First-principles data

| compound | symmetry | system | functional | result |
|---|---|---|---|---|
| ScSe3 | Cmcm | - | optB86b-vdW | area-normalized exfoliation energy 26.8 meV/Å^2 |
| SbTeSe<sub>4</sub> | P2/m | - | r2SCAN+D4 | area-normalized exfoliation energy 18.4 meV/Å^2 |
| 1T'-tantalum ditelluride | C2/m | - | r2SCAN+rVV10 | area-normalized exfoliation energy 27.2 meV/Å^2; exfoliation energy without dispersion correction 8.6 meV/Å^2 |
| Tl<sub>2</sub>S (thallium(I) sulfide) | P-3m1 | - | r2SCAN+rVV10 | area-normalized exfoliation energy 18.5 meV/Å^2 |
| Sb2Te2S | R-3m | orbitals: S Sb Te | r2SCAN+D4 | area-normalized exfoliation energy 16.0 meV/Å^2; relative S-s weight at the valence band edge of the isolated layer 0.00 %; proportion of sulfur p states at the top of the valence band of a free-standing single layer 23 %; relative Sb-s weight at the valence band edge of the isolated layer 20 %; proportion of antimony p states at the top of the valence band of a free-standing single layer 2 %; relative Te-s weight at the valence band edge of the isolated layer 0.00 % |
| CrO(PO4) | P4/n | - | r2SCAN+rVV10 | area-normalized exfoliation energy 24.75 meV/Å^2 |
| ZrTe<sub>5</sub> (zirconium pentatelluride) | Cmcm | - | r2SCAN+rVV10 | area-normalized exfoliation energy 16.7 meV/Å^2; exfoliation energy without dispersion correction 3.64 meV/Å^2 |
| 1T-chromium ditelluride | P-3m1 | - | r2SCAN+U+rVV10 | area-normalized exfoliation energy 27.9 meV/Å^2; exfoliation energy without dispersion correction 12.69 meV/Å^2 |
| InAsTe<sub>3</sub> | P2<sub>1</sub>/m | - | r2SCAN+rVV10 | area-normalized exfoliation energy 20.1 meV/Å^2; exfoliation energy without dispersion correction 5.36 meV/Å^2 |
| Sr<sub>4</sub>UN<sub>4</sub> | C2/m | - | r2SCAN+rVV10 | area-normalized exfoliation energy 71.6 meV/Å^2; exfoliation energy without dispersion correction 60.9 meV/Å^2 |
| TiTaSe<sub>4</sub> | P2/m | - | r2SCAN+D4 | area-normalized exfoliation energy 18.0 meV/Å^2 |
| TaNiTe<sub>2</sub> | Pmna | - | r2SCAN+rVV10 | area-normalized exfoliation energy 23.9 meV/Å^2; exfoliation energy without dispersion correction 6.21 meV/Å^2 |